gas-phase NH2⁺ formation via e⁻ + Zr(NH2)3 → Zr(NH2)2 + NH2⁺ + 2e⁻ by ωB97M-V//ωB97X-D3(BJ) (remark: not checked against measurements; a ground state's spin is unsure; spin-contaminated) → thermodynamic threshold energy at 0 K 15.59 eV
short-circuited Ru(0001)/Hf0.5Zr0.5O2(111)/Ru(0001) capacitor with a polar Pca2_1 film, 6 cation planes thick, ordered alloy, at +1% biaxial strain, hcp Ru strained to fit the film, abrupt single-domain model, polarization counted from cubic fluorite by PBEsol on r2SCAN+rVV10 geometries (remark: not checked against measurements) → out-of-plane electric field in the film (negative when opposite to the polarization) 1.2 MV/cm
Al (space group Fm-3m), B step (close-packed, with a triangular microfacet) on the (111) surface, unreconstructed, one layer high, from the vicinal (331) surface with terraces 5.7 Å wide, for the Al atom with 9 neighbours within 3.41 Å by GGA-PBEsol → outward displacement from the bulk position normal to the vicinal surface 0.00 Å, mean bond strain with respect to the bulk crystal -0.7 %
(0001) surface of β-Si3N4 bearing 6.0 NH2 and 6.0 NH per square nanometer, band of the antisymmetric deformation of CH3 bonded to Si (4 modes per cell) at the reacting site after the step N-H* + SiMe3Cl → N-SiMe2Cl* + CH4, 1.5 nm² per periodic cell by rev-vdW-DF2 (remark: such values missed their lab check in r2SCAN+rVV10; the product may have lower forms) → intensity-weighted average harmonic wavenumber 1405 cm^-1
monoclinic HfO2 (space group P2_1/c, #14), interstitial boron (B_i), charge 0, spin 1/2, about C1 symmetry, nucleus: O with 1 B at 1.50 Å and 3 Hf at 2.11 to 2.35 Å, 1.5 Å from the atom with the most spin by HSE (remark: this charge is never the stable one) → ¹⁷O A-tensor eigenvalue of smallest magnitude -15.1 MHz, oxygen-17 hyperfine interaction tensor eigenvalue with the middle absolute value -15.9 MHz, ¹⁷O principal hyperfine coupling constant (largest in magnitude) -46.0 MHz, core-polarisation term of the isotropic ¹⁷O HFCC 6.52 MHz
the gas-phase dissociative electron attachment e⁻ + HfF → Hf + F⁻ by ωB97M-V//ωB97X-D3(BJ) (remark: not checked against measurements; an atom's spin-orbit lowering may be too small) → thermodynamic threshold energy at 0 K 3.53 eV
a-In-Ga-O (cation ratio In:Ga = 1:5), Ga atom (neighbours O at 1.83, 1.84 and 1.85 Å; H at 1.63 Å; nearest metal Ga at 2.75 Å; 1.63 Å from the defect) at an O vacancy holding one H (charge +1; as H on metal; the missing O was bonded to 3 Ga; nearest metals Ga at 1.8 Å, Ga at 1.8 Å, Ga at 2.2 Å, Ga at 3.5 Å and Ga at 3.9 Å) by r²SCAN (remark: such values missed their lab check; a learned potential made the glass; the sign means little, as η is near 1) → C_Q(⁷¹Ga) -18.2 MHz, asymmetry parameter η of the electric field gradient tensor 0.99
reaction Si2H6* → 2 SiH3* on Mo/Si-terminated tetragonal MoSi2(110) by optB88-vdW//rev-vdW-DF2 (remark: not checked against measurements; an adsorbate has partly split) → energy change of the surface reaction, each species adsorbed on its own -0.08 eV